Calculated properties

| Formula | Functional | Remark | Distance to the closest Cu atom at the transition state for the easiest surface hop [angstrom] | Vertical distance above the clean surface's outermost atom at the saddle of the minimum-barrier hop [angstrom] | net atomic charge from Bader analysis at the saddle of the easiest hop [e] | Magnitude of the adatom's Hirshfeld spin moment at the transition state of the lowest-barrier hop [Bohr magnetons] |
|---|---|---|---|---|---|---|
| adsorbed W monomer on O-modified Cu(100) (¼ ML O) | r2SCAN+rVV10 | a lower site may have been missed; the added element's arrangement is assumed | 2.40 | 0.94 | 0.47 | 3.74 |